Computed values

When a Si vacancy near the Si₃N₄/Si(001) interface (1.2 Å on the Si side of interface 1, site with 2 N and 2 Si bonded neighbours) is calculated with HSE06 hybrid DFT (remark: one site in one model; the defect moves or rebonds away from this site; its rebonding leaves an atom further out short of a bond), the net spin polarization N↑ − N↓ in charge state 0 is 0.00 μ_B and the minimum N-Si distance across the vacancy (q = 0) is 1.65 Å.

When a Si vacancy with added 2 H near the interface of Si₂N₂O on Si(001) (3.5 Å deep in Si, measured from interface 1) is calculated with HSE06 hybrid DFT (remark: one site in one model), the net spin polarization N↑ − N↓ in charge state -1 is 1 μ_B and the largest atomic Hirshfeld spin population, on Si, charge state -1 is 0.29 μ_B.

When oxygen vacancy near the SiO₂/GaN(11̄00) interface (a-SiO₂ side, 4.5 Å from interface 1, site with 2 Si nearest neighbors) is calculated with HSE06 hybrid DFT (remark: one site in one model), the net spin polarization N↑ − N↓ in charge state +2 is 0.00 μ_B and the shortest Si–Si internuclear distance across the vacancy with defect charge q = +2 is 4.29 Å.

We ran HSE06 hybrid DFT on V_N + F near the Al₂O₃/GaN(0001) interface (6.2 Å from the Al₂O₃/N-face GaN(0001̄) interface (interface 2), on the GaN side) (remark: one site in one model) and found that its net spin polarization N↑ − N↓ in charge state +1 is 1 μ_B, its nearest-neighbor distance of the F atom, to Ga, charge state +1 is 2.026 Å, its IAO charge on the fluorine atom (q = +1) is -0.42 e and its largest atomic Hirshfeld spin population, on Ga, charge state +1 is 0.34 μ_B.

When C on Si's site with added H near the interface of SiO2 on the polar faces of 4H-SiC (1.4 Å into the 4H-SiC from interface 2, the C face, (000-1), of 4H-SiC against SiO2) is calculated with HSE06 hybrid DFT (remark: one site in one model), the net spin polarization N↑ − N↓ in charge state 0 is 1 μ_B and the largest atomic Hirshfeld spin population, on C, charge state 0 is 0.43 μ_B.

We ran HSE06 hybrid DFT on nitrogen substituting for oxygen near the interface of amorphous Al₂O₃ on amorphous InGaZnO₄ (layer: amorphous InGaZnO₄, distance from interface 2: 1.8 Å, bonded atoms: 2 In + 2 Zn) (remark: one site in one model) and found that its net spin polarization N↑ − N↓ in charge state +5 is 0.00 μ_B, its nearest-neighbor distance of the N atom, to O, charge state +5 is 1.218 Å and its IAO charge on the nitrogen atom (q = +5) is 0.21 e.

We ran HSE06 hybrid DFT on H_i near the HfO₂/SiO₂/Si₀.₇₅Ge₀.₂₅(001) interface (Si₀.₇₅Ge₀.₂₅ strained to Si) (0.1 Å into the Si0.75Ge0.25 from interface 1, the upper (001) face of Si0.75Ge0.25 against SiO2, bonded to 1 Ge + 1 Si at charge +1, bonded to 1 Si at charge -1) (remark: one site in one model) and found that its net spin polarization N↑ − N↓ in charge state +1 is 0.00 μ_B, its nearest-neighbor distance of the H atom, to Si, charge state +1 is 1.591 Å and its IAO charge on the hydrogen atom (q = +1) is -0.15 e.

We ran HSE06 hybrid DFT on a B atom on the Si dangling-bond site, back-bonded to two Si and one O, near the HfSiO₄/Si(001) interface (0.7 Å beneath the top (001) surface of Si in contact with HfSiO₄, interface 1) (remark: one site in one model) and found that its net spin polarization N↑ − N↓ in charge state 0 is 0.00 μ_B, its nearest-neighbor distance of the B atom, to O, charge state 0 is 1.350 Å and its IAO charge on the boron atom (q = 0) is 0.31 e.

We ran HSE06 hybrid DFT on an O vacancy with added H near the interface of amorphous ZrO2 on amorphous SiO2 (0.3 Å into the amorphous ZrO2 from interface 1) (remark: one site in one model) and found that its net spin polarization N↑ − N↓ in charge state 0 is 1 μ_B, its nearest-neighbor distance of the H atom, to Si, charge state 0 is 1.492 Å, its IAO charge on the hydrogen atom (q = 0) is -0.21 e and its largest atomic Hirshfeld spin population, on Zr, charge state 0 is 0.53 μ_B.

When interstitial O near the interface of amorphous HfO2 on amorphous Al2O3 (1.7 Å into the amorphous Al2O3 from interface 1, bonded to 2 Al + 1 Hf at charge +2, bonded to 3 Al at charge -2) is calculated with HSE06 hybrid DFT (remark: one site in one model; its depth differs with its charge), the net spin polarization N↑ − N↓ in charge state -2 is 0.00 μ_B, the nearest-neighbor distance of the O atom, to Al, charge state -2 is 1.780 Å and the IAO charge on the oxygen atom (q = -2) is -0.92 e.

When an extra W atom in amorphous SiOₓ with x = 1.5 (charge +1, mean over cells) is calculated with r2SCAN meta-GGA (remark: the glass is a bond-switching model; an electronic state is unsure), the M_tot at the migration TS is 1 μ_B, the first-neighbor distance of W at the saddle point for migration is 1.87 Å and the strain energy of the glass at the transition state of migration is 5.86 eV.

When an O-vacancy defect with NH added, near the a-HfO₂/a-SiO₂ heterointerface (in the amorphous HfO₂, 1.2 Å away from interface 1) is calculated with HSE06 hybrid DFT (remark: one site in one model; the passivant doesn't stay bonded at the defect; the defect moves or rebonds away from this site), the net spin polarization N↑ − N↓ in charge state +4 is 2 μ_B and the largest atomic Hirshfeld spin population, on O, charge state +4 is 0.85 μ_B.